Relaxed structures from a DFT study of interstitial B at the 30° Shockley partial in Ge (Fd-3m)

They can include metastable forms and reference structures, such as a clean host or a free molecule. Learned potentials proposed many of the starting structures, and made any amorphous part.

The defect in the dipole's cell (BGe576, charge -3), relaxed in r2SCAN:
577
Lattice="21.4749 -19.7064 0.976 20.3655 19.7064 -0.8394 0 0 16.0607" pbc="T T T"
Ge 12.505 6.947 -0.278
Ge 12.517 9.432 -0.318
Ge 28.773 10.251 -0.286
Ge 17.224 6.141 -0.155
Ge 24.187 6.139 -0.15
Ge 26.492 6.964 -0.209
Ge 26.472 9.413 -0.205
Ge 14.859 10.237 -0.188
Ge 17.279 3.684 -0.091
Ge 19.545 6.958 -0.133
Ge 19.528 9.417 -0.136
Ge 21.847 10.235 -0.141
Ge 14.889 12.704 -0.149
Ge 21.858 12.693 -0.103
Ge 17.228 13.514 -0.094
Ge 24.172 13.515 -0.138
Ge 24.209 15.973 -0.065
Ge 17.297 15.976 -0.003
Ge 19.631 16.808 0.002
Ge 15.195 0.404 0.074
Ge 26.889 -2.857 0.227
Ge 12.932 -0.432 0.165
Ge 12.969 -2.902 0.293
Ge 29.425 -6.853 0.425
Ge 10.748 -6.304 0.46
Ge 10.741 -3.897 0.462
Ge 8.412 -7.025 0.583
Ge 31.761 -5.863 0.64
Ge 6.144 -2.894 0.706
Ge 6.199 -0.409 0.879
B 32.04 -3.816 0.957
Ge 3.943 0.431 0.981
Ge 41.286 -0.425 1.121
Ge 34.013 -3.067 1.162
Ge 38.995 0.405 1.189
Ge 4.228 2.89 1.192
Ge 6.595 3.693 1.268
Ge 34.25 -0.534 1.404
Ge 6.651 6.162 1.361
Ge 34.561 3.756 1.497
Ge 34.583 6.194 1.535
Ge 8.999 6.955 1.577
Ge 32.264 2.973 1.69
Ge 29.958 7.002 1.655
Ge 29.944 9.441 1.687
Ge 11.368 10.268 1.676
Ge 9.596 -0.651 1.799
Ge 30.23 -0.534 1.79
Ge 11.433 2.81 1.757
Ge 13.751 3.67 1.843
Ge 27.712 3.693 1.815
Ge 13.709 6.137 1.757
Ge 27.666 6.148 1.78
Ge 16.04 6.955 1.839
Ge 16.034 9.418 1.83
Ge 25.314 10.229 1.814
Ge 25.316 12.678 1.847
Ge 18.457 2.86 1.937
Ge 25.418 2.861 1.893
Ge 20.768 3.68 1.931
Ge 20.711 6.136 1.881
Ge 23.024 6.955 1.861
Ge 23.003 9.41 1.86
Ge 18.361 10.236 1.873
Ge 18.384 12.697 1.913
Ge 20.707 13.519 1.919
Ge 23.248 -0.419 2.029
Ge 25.548 0.403 1.967
Ge 20.762 15.978 2.003
Ge 23.081 16.81 1.97
Ge 16.282 -0.421 2.133
Ge 11.746 0.385 2.147
Ge 18.582 0.406 2.082
Ge 18.754 -16.828 2.194
Ge 21.075 -15.992 2.168
Ge 21.135 -13.533 2.242
Ge 21.066 -3.693 2.194
Ge 28.204 -3.686 2.232
Ge 16.417 -2.878 2.221
Ge 23.376 -2.873 2.189
Ge 16.522 -12.696 2.305
Ge 23.462 -12.709 2.257
Ge 16.525 -10.246 2.33
Ge 23.486 -10.248 2.283
Ge 18.835 -9.425 2.287
Ge 25.816 -9.428 2.333
Ge 18.813 -6.97 2.273
Ge 25.813 -6.966 2.304
Ge 14.172 -6.17 2.348
Ge 21.125 -6.149 2.257
Ge 14.126 -3.716 2.296
Ge 30.65 -3.029 2.348
Ge 32.274 0.617 2.339
Ge 28.145 -6.145 2.386
Ge 9.581 -3.008 2.437
Ge 30.507 -10.262 2.505
Ge 11.896 -9.466 2.452
Ge 11.882 -7.027 2.479
Ge 32.872 -6.965 2.596
Ge 7.257 -6.217 2.611
Ge 7.277 -3.778 2.659
Ge 7.57 0.38 2.803
Ge 35.23 -6.204 2.863
Ge 35.396 -3.752 3.032
Ge 37.703 -2.905 3.033
Ge 2.827 -0.424 2.982
Ge 0.541 0.414 3.049
Ge 37.903 -0.441 3.209
Ge 35.635 0.366 3.278
Ge 7.795 2.832 3.256
Ge 35.695 2.857 3.448
Ge 10.174 6.083 3.622
Ge 33.426 6.999 3.561
Ge 10.165 3.587 3.693
Ge 31.099 3.86 3.657
Ge 31.091 6.27 3.671
Ge 12.513 6.933 3.745
Ge 12.526 9.412 3.709
Ge 28.788 10.234 3.725
Ge 28.956 0.316 3.811
Ge 28.888 2.819 3.783
Ge 26.505 6.966 3.795
Ge 26.478 9.417 3.806
Ge 14.868 10.216 3.844
Ge 14.945 2.856 3.894
Ge 21.948 2.861 3.942
Ge 17.268 3.676 3.926
Ge 24.251 3.68 3.9
Ge 17.215 6.136 3.863
Ge 24.199 6.136 3.859
Ge 19.537 6.956 3.882
Ge 19.526 9.415 3.88
Ge 21.845 10.237 3.874
Ge 14.904 12.679 3.892
Ge 21.864 12.696 3.912
Ge 17.235 13.509 3.939
Ge 24.18 13.52 3.873
Ge 24.228 15.978 3.947
Ge 26.663 -0.428 4.008
Ge 22.088 0.406 4.035
Ge 19.645 16.804 4.049
Ge 19.79 -0.417 4.074
Ge 15.065 0.402 4.122
Ge 17.328 15.969 4.058
Ge 22.211 -16.82 4.167
Ge 17.626 -15.992 4.227
Ge 24.55 -15.988 4.186
Ge 17.589 -3.699 4.226
Ge 24.604 -3.698 4.193
Ge 19.891 -2.872 4.188
Ge 26.939 -2.871 4.199
Ge 12.759 -0.459 4.242
Ge 17.669 -13.534 4.292
Ge 24.619 -13.526 4.268
Ge 19.983 -12.707 4.261
Ge 26.959 -12.711 4.335
Ge 19.996 -10.248 4.288
Ge 15.365 -9.43 4.347
Ge 22.317 -9.428 4.288
Ge 15.345 -6.98 4.341
Ge 22.3 -6.968 4.271
Ge 17.649 -6.154 4.282
Ge 24.624 -6.155 4.292
Ge 12.967 -2.906 4.313
Ge 13.067 -10.275 4.427
Ge 26.994 -10.24 4.356
Ge 29.358 -6.939 4.429
Ge 29.335 -9.422 4.486
Ge 10.7 -6.175 4.484
Ge 10.68 -3.712 4.494
Ge 31.772 -3.621 4.545
Ge 8.408 -7.025 4.598
Ge 31.713 -6.112 4.571
Ge 6.186 -2.923 4.713
Ge 6.395 -0.457 4.826
Ge 4.092 0.408 4.948
Ge 32.31 0.618 4.896
Ge 34.148 -2.881 4.972
Ge 41.235 -0.428 5.192
Ge 4.247 2.878 5.197
Ge 34.456 -0.431 5.275
Ge 38.951 0.411 5.27
Ge 6.606 3.68 5.266
Ge 6.656 6.15 5.367
Ge 34.582 3.761 5.471
Ge 34.59 6.199 5.542
Ge 32.287 2.971 5.573
Ge 9.002 6.943 5.592
Ge 29.952 7.009 5.714
Ge 29.942 9.446 5.726
Ge 11.354 10.265 5.686
Ge 30.243 -0.392 5.824
Ge 11.4 2.794 5.79
Ge 27.717 3.671 5.791
Ge 13.7 6.12 5.786
Ge 27.665 6.134 5.784
Ge 25.309 10.233 5.822
Ge 18.459 2.861 5.946
Ge 25.417 2.859 5.907
Ge 13.733 3.65 5.869
Ge 20.767 3.682 5.938
Ge 20.712 6.138 5.891
Ge 16.035 6.94 5.864
Ge 23.024 6.956 5.866
Ge 16.037 9.402 5.858
Ge 23.001 9.41 5.872
Ge 18.364 10.227 5.893
Ge 18.393 12.688 5.936
Ge 25.309 12.679 5.866
Ge 20.716 13.515 5.937
Ge 25.526 0.403 6.017
Ge 20.784 15.974 6.03
Ge 23.101 16.809 5.988
Ge 16.314 -0.422 6.095
Ge 23.231 -0.422 6.067
Ge 18.602 0.407 6.056
Ge 18.75 -16.821 6.221
Ge 21.073 -15.988 6.193
Ge 21.076 -3.693 6.197
Ge 16.415 -2.879 6.222
Ge 23.394 -2.876 6.18
Ge 21.133 -13.528 6.262
Ge 16.528 -12.691 6.313
Ge 23.458 -12.703 6.277
Ge 16.527 -10.242 6.343
Ge 23.485 -10.241 6.301
Ge 18.838 -9.423 6.302
Ge 18.813 -6.968 6.291
Ge 25.815 -6.957 6.319
Ge 21.126 -6.149 6.272
Ge 14.128 -3.72 6.314
Ge 28.119 -3.661 6.28
Ge 11.573 0.362 6.272
Ge 11.896 -9.47 6.438
Ge 25.815 -9.423 6.351
Ge 11.886 -7.033 6.441
Ge 14.177 -6.173 6.355
Ge 28.15 -6.131 6.401
Ge 30.45 -2.8 6.4
Ge 30.498 -10.278 6.525
Ge 32.853 -6.959 6.631
Ge 7.25 -6.223 6.631
Ge 9.548 -2.997 6.588
Ge 7.255 -3.786 6.709
Ge 35.199 -6.17 6.856
Ge 2.899 -0.423 6.947
Ge 7.383 0.415 6.93
Ge 35.257 -3.7 7.002
Ge 37.61 -2.893 7.032
Ge 0.612 0.415 7.027
Ge 9.524 -0.644 7.264
Ge 37.745 -0.421 7.26
Ge 7.758 2.85 7.291
Ge 35.44 0.44 7.373
Ge 35.65 2.906 7.473
Ge 10.164 6.085 7.645
Ge 33.431 7.005 7.573
Ge 10.146 3.592 7.721
Ge 31.15 3.701 7.655
Ge 31.135 6.161 7.675
Ge 12.517 9.425 7.724
Ge 28.772 10.252 7.738
Ge 29.062 0.449 7.847
Ge 28.86 2.896 7.813
Ge 12.502 6.941 7.764
Ge 26.487 6.971 7.788
Ge 26.47 9.418 7.809
Ge 14.858 10.233 7.85
Ge 14.961 2.855 7.91
Ge 17.278 3.68 7.941
Ge 24.237 3.686 7.905
Ge 17.226 6.136 7.882
Ge 24.185 6.14 7.87
Ge 19.546 6.956 7.899
Ge 19.531 9.414 7.9
Ge 21.849 10.233 7.891
Ge 14.885 12.703 7.889
Ge 21.862 12.691 7.934
Ge 17.224 13.516 7.942
Ge 24.174 13.515 7.894
Ge 26.756 -0.407 8.004
Ge 22.029 0.404 8.046
Ge 21.936 2.86 7.951
Ge 17.283 15.978 8.049
Ge 24.214 15.972 7.977
Ge 19.623 16.807 8.049
Ge 19.733 -0.42 8.092
Ge 15.194 0.405 8.105
Ge 22.228 -16.819 8.178
Ge 17.607 -15.99 8.249
Ge 24.564 -15.991 8.193
Ge 17.577 -3.697 8.233
Ge 24.561 -3.686 8.217
Ge 19.877 -2.875 8.187
Ge 26.883 -2.859 8.238
Ge 12.93 -0.431 8.195
Ge 17.658 -13.531 8.31
Ge 24.624 -13.529 8.277
Ge 19.976 -12.708 8.279
Ge 26.964 -12.72 8.346
Ge 19.994 -10.249 8.305
Ge 22.314 -9.427 8.306
Ge 22.3 -6.967 8.285
Ge 17.638 -6.153 8.297
Ge 24.623 -6.147 8.308
Ge 12.969 -2.902 8.323
Ge 13.051 -10.254 8.442
Ge 26.99 -10.247 8.37
Ge 15.361 -9.435 8.363
Ge 15.333 -6.984 8.358
Ge 29.334 -6.941 8.448
Ge 29.327 -9.426 8.503
Ge 10.749 -6.304 8.49
Ge 10.741 -3.897 8.492
Ge 31.674 -3.585 8.484
Ge 8.412 -7.024 8.611
Ge 31.669 -6.081 8.583
Ge 6.148 -2.895 8.743
Ge 6.2 -0.411 8.915
Ge 34.041 -2.844 8.989
Ge 3.943 0.428 9.017
Ge 41.286 -0.427 9.16
Ge 38.997 0.41 9.229
Ge 4.226 2.887 9.225
Ge 6.592 3.69 9.301
Ge 34.268 -0.389 9.396
Ge 6.646 6.157 9.394
Ge 34.557 3.763 9.523
Ge 34.582 6.2 9.565
Ge 8.995 6.948 9.613
Ge 32.248 3.004 9.713
Ge 29.954 7.013 9.68
Ge 29.944 9.45 9.715
Ge 11.343 10.287 9.7
Ge 9.598 -0.651 9.832
Ge 11.434 2.811 9.791
Ge 27.676 3.755 9.8
Ge 13.709 6.142 9.797
Ge 27.648 6.192 9.786
Ge 25.317 10.225 9.838
Ge 30.075 -0.366 9.946
Ge 25.4 2.877 9.911
Ge 13.75 3.674 9.881
Ge 20.714 6.133 9.911
Ge 16.041 6.956 9.874
Ge 23.027 6.953 9.887
Ge 16.033 9.419 9.866
Ge 23.006 9.407 9.89
Ge 18.361 10.237 9.906
Ge 18.381 12.699 9.947
Ge 25.32 12.675 9.876
Ge 23.217 -0.414 10.042
Ge 25.507 0.419 9.973
Ge 18.459 2.857 9.968
Ge 20.77 3.677 9.958
Ge 20.706 13.518 9.952
Ge 20.752 15.978 10.045
Ge 23.075 16.808 10.008
Ge 18.583 0.403 10.109
Ge 18.755 -16.823 10.229
Ge 21.077 -15.991 10.202
Ge 21.036 -3.695 10.204
Ge 16.421 -2.878 10.248
Ge 23.332 -2.87 10.181
Ge 16.283 -0.422 10.163
Ge 11.748 0.386 10.18
Ge 21.134 -13.532 10.275
Ge 16.522 -12.693 10.335
Ge 23.461 -12.71 10.289
Ge 23.481 -10.248 10.316
Ge 18.834 -9.425 10.316
Ge 18.811 -6.97 10.302
Ge 25.799 -6.963 10.337
Ge 21.122 -6.15 10.284
Ge 14.129 -3.715 10.325
Ge 28.07 -3.668 10.294
Ge 32.23 0.652 10.348
Ge 16.524 -10.244 10.359
Ge 25.81 -9.429 10.366
Ge 14.174 -6.169 10.378
Ge 28.127 -6.134 10.423
Ge 30.387 -2.792 10.383
Ge 30.492 -10.272 10.544
Ge 11.898 -9.465 10.483
Ge 11.884 -7.026 10.509
Ge 9.586 -3.009 10.469
Ge 32.832 -6.93 10.648
Ge 7.26 -6.219 10.642
Ge 7.284 -3.78 10.692
Ge 7.573 0.38 10.835
Ge 35.187 -6.163 10.862
Ge 35.203 -3.697 11.009
Ge 37.583 -2.901 11.039
Ge 2.826 -0.425 11.019
Ge 0.539 0.414 11.085
Ge 37.872 -0.442 11.232
Ge 35.608 0.386 11.342
Ge 7.798 2.833 11.287
Ge 35.681 2.871 11.483
Ge 33.428 7.004 11.594
Ge 10.166 3.59 11.727
Ge 31.088 3.889 11.687
Ge 10.175 6.087 11.656
Ge 31.089 6.293 11.701
Ge 12.508 9.452 11.745
Ge 28.796 0.554 11.819
Ge 28.819 2.985 11.795
Ge 12.505 6.959 11.776
Ge 26.5 6.976 11.825
Ge 26.477 9.423 11.836
Ge 28.79 10.235 11.758
Ge 14.95 2.853 11.926
Ge 24.247 3.686 11.931
Ge 17.219 6.135 11.894
Ge 24.197 6.141 11.89
Ge 19.542 6.954 11.914
Ge 19.529 9.414 11.91
Ge 14.854 10.244 11.861
Ge 21.849 10.234 11.904
Ge 14.878 12.712 11.901
Ge 21.866 12.693 11.941
Ge 24.184 13.514 11.904
Ge 26.585 -0.391 12.024
Ge 21.946 2.861 11.974
Ge 17.273 3.675 11.958
Ge 17.215 13.52 11.959
Ge 24.233 15.974 11.976
Ge 19.787 -0.417 12.105
Ge 22.082 0.407 12.066
Ge 17.244 15.981 12.074
Ge 19.589 16.807 12.068
Ge 22.21 -16.821 12.202
Ge 24.549 -15.989 12.219
Ge 24.485 -3.693 12.205
Ge 19.891 -2.873 12.219
Ge 26.767 -2.849 12.2
Ge 15.07 0.4 12.155
Ge 17.619 -15.992 12.26
Ge 17.664 -13.534 12.324
Ge 24.617 -13.527 12.3
Ge 19.979 -12.709 12.293
Ge 19.991 -10.25 12.32
Ge 22.31 -9.43 12.321
Ge 22.289 -6.971 12.303
Ge 17.65 -6.153 12.313
Ge 24.608 -6.15 12.326
Ge 17.59 -3.699 12.257
Ge 12.974 -2.906 12.346
Ge 12.764 -0.46 12.274
Ge 26.957 -12.711 12.367
Ge 26.987 -10.24 12.389
Ge 15.367 -9.428 12.378
Ge 15.346 -6.978 12.372
Ge 13.069 -10.272 12.459
Ge 29.325 -9.418 12.522
Ge 29.332 -6.935 12.465
Ge 10.702 -6.175 12.515
Ge 10.687 -3.712 12.526
Ge 31.619 -3.561 12.483
Ge 8.41 -7.025 12.63
Ge 31.66 -6.059 12.619
Ge 6.189 -2.924 12.743
Ge 6.397 -0.458 12.856
Ge 32.244 0.612 12.903
Ge 34.014 -2.866 13.033
Ge 4.095 0.411 12.978
Ge 41.216 -0.427 13.219
Ge 4.251 2.881 13.228
Ge 34.386 -0.433 13.318
Ge 38.925 0.403 13.3
Ge 6.61 3.685 13.296
Ge 6.66 6.157 13.398
Ge 34.563 3.746 13.512
Ge 32.262 2.961 13.594
Ge 34.584 6.188 13.578
Ge 9.004 6.956 13.622
Ge 30.065 -0.268 13.693
Ge 11.34 10.328 13.724
Ge 11.404 2.793 13.818
Ge 13.7 6.126 13.807
Ge 27.654 6.17 13.831
Ge 29.953 7.013 13.754
Ge 29.944 9.449 13.761
Ge 25.406 2.873 13.946
Ge 13.735 3.654 13.896
Ge 27.692 3.723 13.85
Ge 20.715 6.136 13.924
Ge 16.034 6.95 13.886
Ge 23.027 6.955 13.902
Ge 16.031 9.416 13.874
Ge 23.003 9.408 13.904
Ge 18.361 10.232 13.916
Ge 25.313 10.226 13.861
Ge 25.311 12.674 13.899
Ge 18.464 2.86 13.98
Ge 20.773 3.68 13.975
Ge 18.385 12.693 13.954
Ge 20.711 13.516 13.959
Ge 20.768 15.976 14.038
Ge 23.091 16.81 14.004
Ge 30.077 -2.656 14.122
Ge 16.32 -0.424 14.129
Ge 23.216 -0.418 14.107
Ge 18.609 0.406 14.094
Ge 25.504 0.417 14.064
Ge 21.063 -15.991 14.225
Ge 21.06 -3.693 14.242
Ge 27.902 -3.684 14.227
Ge 23.369 -2.872 14.235
Ge 18.738 -16.829 14.253
Ge 21.128 -13.532 14.294
Ge 16.521 -12.697 14.346
Ge 23.454 -12.705 14.308
Ge 23.48 -10.245 14.334
Ge 18.833 -9.426 14.335
Ge 18.809 -6.97 14.324
Ge 21.121 -6.15 14.307
Ge 14.134 -3.719 14.348
Ge 16.424 -2.88 14.259
Ge 11.576 0.361 14.303
Ge 16.523 -10.246 14.375
Ge 25.809 -9.424 14.385
Ge 25.804 -6.961 14.355
Ge 14.179 -6.172 14.387
Ge 28.134 -6.131 14.443
Ge 11.897 -9.468 14.471
Ge 11.888 -7.031 14.473
Ge 30.502 -10.261 14.559
Ge 9.55 -2.998 14.617
Ge 32.82 -6.876 14.708
Ge 7.251 -6.224 14.663
Ge 7.257 -3.787 14.738
Ge 35.188 -6.158 14.878
Ge 2.896 -0.422 14.971
Ge 0.609 0.417 15.049
Ge 7.386 0.416 14.958
Ge 35.169 -3.701 15.085
Ge 37.544 -2.898 15.075
Ge 9.526 -0.645 15.292
Ge 37.714 -0.428 15.29
Ge 7.762 2.852 15.32
Ge 35.388 0.383 15.439
Ge 35.626 2.864 15.514
Ge 33.43 7.002 15.607
Ge 10.149 3.595 15.746
Ge 31.153 3.685 15.694
Ge 10.167 6.089 15.671
Ge 31.139 6.149 15.71
Ge 28.856 2.898 15.847
Ge 31.602 -2.147 15.906
Ge 29.066 0.457 15.859
Ge 14.964 2.854 15.934
Ge 26.765 -0.403 16.035
Ge 21.941 2.859 15.993
Ge 24.243 3.686 15.954
Ge 19.741 -0.419 16.134
Ge 22.038 0.403 16.098
Ge 22.23 -16.816 16.206
Ge 24.569 -15.982 16.221
Ge 19.885 -2.874 16.24
Ge 17.585 -16.009 16.28
Ge 17.649 -13.545 16.341
Ge 24.634 -13.517 16.307
Ge 19.968 -12.715 16.31
Ge 19.99 -10.254 16.336
Ge 22.31 -9.429 16.338
Ge 22.299 -6.968 16.319
Ge 17.638 -6.153 16.331
Ge 24.622 -6.146 16.346
Ge 17.584 -3.697 16.275
Ge 24.567 -3.683 16.269
Ge 26.978 -12.697 16.375
Ge 27.018 -10.216 16.4
Ge 15.36 -9.436 16.395
Ge 15.334 -6.985 16.391
Ge 13.051 -10.256 16.474
Ge 29.36 -9.361 16.529
